Computed values

crystal & space group & case & theory & remark & principal value of A(⁵⁷Fe) closest to zero [MHz] & ⁵⁷Fe hyperfine principal value of intermediate magnitude [MHz] & ⁵⁷Fe hyperfine A-tensor principal value (largest in magnitude) [MHz] & core spin-polarisation part of the isotropic HFCC a$_{iso}$ of ⁵⁷Fe [MHz] \\
\hline
α-Al$_2$O$_3$ & R$\bar{3}$c, rhombohedral & iron interstitial, charge 0, spin 1, about S6 symmetry, nucleus: Fe with 2 Al at 2.13 Å and 6 O at 2.13 Å, part of the defect and with the most spin & DFT-HSE06 & transition-metal guests' couplings missed their lab check; the orbital term is left out, and may be large & -28.1 & -28.1 & -39.5 & -30.7 \\
wurtzite GaN & P63mc & Fe on Ga's site next to interstitial H, charge 0, spin 2, about Cs symmetry, nucleus: Fe with 1 H at 1.87 Å and 3 N at 1.93 to 1.94 Å, part of the defect and with the most spin & DFT-HSE06 & transition-metal guests' couplings missed their lab check; the orbital term is left out, and may be large & -12.2 & -12.5 & -27.3 & -29.3 \\
zinc blende Si$_{0.5}$Ge$_{0.5}$ & F$\bar{4}$3m, cubic & iron interstitial, an ordered alloy, charge 0, spin 1, about Td symmetry, nucleus: Fe with 4 Si at 2.41 to 2.42 Å and 6 Ge at 2.80 to 2.81 Å, part of the defect and with the most spin & DFT-HSE06 & transition-metal guests' couplings missed their lab check; the orbital term is left out, and may be large & -21.3 & -21.3 & -21.3 & -37.8 \\
4H-SiC & - & iron at the silicon position, 4H polytype, charge -2, spin 2, on the hexagonal site of Si, about Cs symmetry, nucleus: Fe with 4 C at 2.04 to 2.05 Å, part of the defect and with the most spin & DFT-HSE06 & transition-metal guests' couplings missed their lab check; sensitive to the k-mesh; the orbital term is left out, and may be large & 0.72 & -15.5 & -15.5 & -27.3 \\
m-ZrO$_2$ & - & iron at the zirconium position, charge +2, spin 3, about C1 symmetry, nucleus: Fe with 6 O at 1.80 to 2.21 Å, part of the defect and with the most spin & DFT-HSE06 & transition-metal guests' couplings missed their lab check; the orbital term is left out, and may be large & -4.14 & -10.6 & -11.1 & -20.7 \\
HfZrO4 & Pc & Fe on Hf's site, polar orthorhombic phase, Hf and Zr in alternate (001) planes, charge 0, spin 3, about C1 symmetry, nucleus: Fe with 6 O at 2.03 to 2.09 Å, part of the defect and with the most spin & DFT-HSE06 & transition-metal guests' couplings missed their lab check; a lower, rearranged state exists; the orbital term is left out, and may be large & -18.1 & -18.3 & -18.3 & -25.0 \\
anatase TiO$_2$ & - & iron at the titanium position, charge -2, spin 2, about D2d symmetry, nucleus: Fe with 6 O at 2.04 to 2.11 Å, part of the defect and with the most spin & DFT-HSE06 & transition-metal guests' couplings missed their lab check; the orbital term is left out, and may be large & -11.8 & -27.3 & -27.3 & -31.8 \\